r2SCAN+rVV10//rev-vdW-DF2 predicts that RuF5 adsorbate on RuSi(110) in the CsCl structure, terminated by both Ru and Si, carrying 10.3 preadsorbed F per nm² (lateral cell area: 0.97 nm²) (remark: the same calculation in rev-vdW-DF2 missed its lab check on clean surfaces; the surface itself rearranges; the layer rearranges into a lower form than its reference; an adsorbed state may be short-lived; the layer has a lower arrangement that the search missed; the search may have missed a lower arrangement of the layer; may include a further rebuilding of the surface; the layer is metastable) has an adsorption energy, with more negative values meaning stronger binding of -5.00 eV. rev-vdW-DF2//r2SCAN+rVV10 gives phenol adsorbed on Si(111), with one H on each top Si atom (not dissociated, surface concentration 0.87E14 cm-2) (remark: not checked against measurements) an E_ad (negative values indicate attraction to the surface) of -0.38 eV. r2SCAN+rVV10//rev-vdW-DF2 gives ScCp3 adsorbed on Al/Sc-terminated Al3Sc(111) precovered with 10.3 Sc per nm² (lateral cell area: 2.03 nm²) (remark: the same calculation in rev-vdW-DF2 missed its lab check on clean surfaces; may include the slab's own magnetism; an adsorbed state may be short-lived; it may split as it lands) an adsorption energy, with more negative values meaning stronger binding of -4.23 eV. RPBE-D3//r2SCAN+rVV10 gives AlEt3 adsorbed on fluorinated bixbyite Y2O3(111), with 3.1 bridging F per nm² (coverage 0.52 per nm², intact) (remark: not checked against measurements; counts from the monomer, though the vapour can be largely dimers) an E_ad (negative values indicate attraction to the surface) of -2.16 eV. RPBE//rev-vdW-DF2 predicts that Mo((CH3)3CN)2Cl2 adsorbed on Mo(110) precovered with 3.4 C2H5 per nm² (lateral cell area: 1.75 nm²) (remark: the same calculation in rev-vdW-DF2 missed its lab check on clean surfaces; it may split as it lands) has an adsorption energy, with more negative values meaning stronger binding of -0.08 eV. RPBE//rev-vdW-DF2 predicts that CH3 on the Al-terminated RuAl(100) surface bearing 2.5 acetylacetonate ligands per nm² (1.61 nm² cell, acac: acetylacetonate) (remark: the same calculation in rev-vdW-DF2 missed its lab check on clean surfaces) has an adsorption energy, with more negative values meaning stronger binding of -1.87 eV. optB88-vdW//rev-vdW-DF2 predicts that atomic I adsorbed on Si-terminated C54-TiSi2(111) precovered with 5.9 I per nm² (lateral cell area: 1.36 nm²) (remark: the same calculation in rev-vdW-DF2 missed its lab check on clean surfaces; the surface itself rearranges; the layer has a lower arrangement that the search missed) has an adsorption energy, with more negative values meaning stronger binding of -2.08 eV and an adsorption energy difference from the bare surface (positive if weaker) of 0.36 eV. r2SCAN+rVV10//rev-vdW-DF2 gives (CH3)2NNH2 adsorbed on Rh(111) precovered with 1.3 hfac per nm² (1.57 nm² cell, hfac: hexafluoroacetylacetonate) (remark: the same calculation in rev-vdW-DF2 missed its lab check on clean surfaces; the slab's lower magnetic state isn't used) an adsorption energy, with more negative values meaning stronger binding of -2.46 eV. RPBE//rev-vdW-DF2 gives RuCl2(CO)3* on O-precovered Ru(0001), 7.9 O nm⁻² (lateral cell area: 1.02 nm²) (remark: the same calculation in rev-vdW-DF2 missed its lab check on clean surfaces) an adsorption energy, with more negative values meaning stronger binding of -0.34 eV. RPBE-D3//r2SCAN+rVV10 gives SiMe3(NMe2) adsorbed on hydroxylated monoclinic ZrO2(-111), with 2.3 terminal OH, 2.3 bridging OH and 2.3 H2O per nm² (not dissociated, surface concentration 0.75E14 cm-2) (remark: not checked against measurements) an E_ad (negative values indicate attraction to the surface) of -0.78 eV. vdW-DF2 predicts that adsorbed pyridine on the bare Nb(110) surface (not dissociated, surface concentration 0.81E14 cm-2) (remark: the same calculation in r2SCAN+rVV10 missed its lab check) has an E_ad (negative values indicate attraction to the surface) of -1.42 eV. RPBE//rev-vdW-DF2 predicts that Co(acac)3 adsorbed on Si-terminated CoSi2(111) precovered with 16.1 Si per nm² (1.49 nm² cell, acac: acetylacetonate) (remark: the same calculation in rev-vdW-DF2 missed its lab check on clean surfaces) has an adsorption energy, with more negative values meaning stronger binding of 1.20 eV. r2SCAN+rVV10//rev-vdW-DF2 gives Al(N(CH3)2)2(acac) adsorbed on Al-terminated Ni2Al3(10-11) (acac: acetylacetonate) (remark: the same calculation in rev-vdW-DF2 missed its lab check) an adsorption energy, with more negative values meaning stronger binding of -3.85 eV and a formation energy (reference states: Al(s), CH4(g), H2O(g), NH3(g), H2(g)) of 4.04 eV. ωB97M-V//r2SCAN+rVV10 gives N2 on bare beta-Si3N4(0001) (not dissociated, surface concentration 0.67E14 cm-2) (remark: not checked against measurements; the surface is metastable, as it has a lower form) an E_ad (negative values indicate attraction to the surface) of -0.54 eV. rev-vdW-DF2//r2SCAN+rVV10 predicts that adsorbed WF6 on a hydroxylated α-Al2O3(0001) slab with 5.1 terminal OH and 5.1 bridging OH per square nanometre (not dissociated, surface concentration 0.73E14 cm-2) (remark: not checked against measurements; at best metastable, as a reacted form is lower in r2SCAN+rVV10) has an E_ad (negative values indicate attraction to the surface) of -0.80 eV. rev-vdW-DF2//r2SCAN+rVV10 predicts that Ta(NMe2)5 adsorbed on GaN(0001), with OH on three in four of the top Ga atoms and H2O on the rest (not dissociated, surface concentration 0.95E14 cm-2) (remark: not checked against measurements; the slab has an unscreened polarization field; the surface is metastable, as it has a lower form) has an E_ad (negative values indicate attraction to the surface) of -0.65 eV.